| formula | space group | case | theory | average nearest-neighbor distance at the 20-coordinate dopant site [angstrom] | change in cell volume per atom [%] |
|---|---|---|---|---|---|
| CaPtGe | P213 | Ta substituting for Ca, 1 in 8 | DFT-PBEsol | 3.528 | -8.179 |